Calculated properties

Ti2GaC [R3m] by r2SCAN+SOC → density of states within about 0.4 eV of the Fermi level 0.373 states/eV per atom
intermetallic Nb₂MoZn [P4/mmm], (110) facet, 4.6-Å-thick slab by r2SCAN+SOC (remark: doubtful: it includes the strain energy of another functional's geometry) → surface energy 2.25 J/m2
tetragonal yttrium oxychloride [P4/nmm], (100) facet, 5.8-Å-thick slab by DFT-r2SCAN → ionization potential 6.25 eV
TaRuGe [P-6m2] by GAM (remark: without LO-TO splitting) → highest zone-center phonon 288 cm-1
ZrIr₂Si (zirconium iridium silicide) [Cmcm], (001) facet, 6.9-Å-thick slab by DFT-HSE06 (remark: doubtful: it includes the strain energy of another functional's geometry) → surface energy 2.90 J/m2
Sn₃Ge₄C [P3m1], (112̄0) facet, 6.1-Å-thick slab by DFT-PBEsol → surface energy 0.46 J/m2
intermetallic ZrTa₅Ru₆ [P2/m], (001) facet, 20.4-Å-thick slab by DFT-HSE06 (remark: doubtful: it includes the strain energy of another functional's geometry) → surface energy 2.40 J/m2
intermetallic Pd₂AuAg₂In₂ [C2/m], (100) facet, 9.1-Å-thick slab by DFT-PBEsol (remark: doubtful: the cells may differ in a second way, such as a distortion that only some of them made, so their differences needn't come from the stated change) → surface energy 1.11 J/m2